[ωB97X-D3(BJ)] the gas-phase abstraction Al(C2H5)3 + O → Al(C2H4)(C2H5)2 + OH: Hirshfeld stockholder charge on the first product's aluminum atom = 0.48 e, interatomic distance R(O-H) of the newly created bond in the second product = 0.98 Å, second-product Mayer bond order for the newly created O–H bond = 0.99, O Hirshfeld charge (product 2) = -0.17 e
[ωB97X-D3(BJ)] gas-phase abstraction step Al(CH3CH(CH3)O)(CH3)2 + H → Al(CH3C(CH3)O)(CH3)2 + H2: Hirshfeld stockholder charge on the first product's aluminum atom = 0.62 e, length of the new H-H bond in the second product = 0.76 Å, order of the new H–H bond in the second reaction product from Mayer analysis = 1.00